First-principles data

1. near-interfacial V_O defect with one S atom added, a-SiO2 on a-InGaZnO4, 1.3 Å into the amorphous InGaZnO4 from interface 1: TASK (remark: one site in one model; a metastable level in HSE06; the passivant doesn't stay bonded at the defect; includes a wider rearrangement of the stack; an unsure charge correction; the same calculation in HSE06 missed its lab check) transition level above valence band of amorphous InGaZnO4 (+5/+4) 1.10 eV
2. N on O's site near the interface of amorphous Al2O3 on amorphous InGaZnO4, 0.6 Å into the amorphous InGaZnO4 from interface 2: TASK (remark: one site in one model; a metastable level in HSE06; includes a wider rearrangement of the stack; an unsure charge correction; its depth differs with its charge; the same calculation in HSE06 missed its lab check) transition level above valence band of amorphous InGaZnO4 (+5/+4) 1.45 eV, transition level above valence band of amorphous InGaZnO4 (+4/+3) 1.35 eV